Computed values

compound, space group, functional, Ir-site bond distance averaged over the first neighbor shell [Å]
Fe3Ir3AsP2, Pm, GGA-PBE, 2.722
SnIr3Nb3GeSi2, "Pm, monoclinic", r²SCAN, 2.534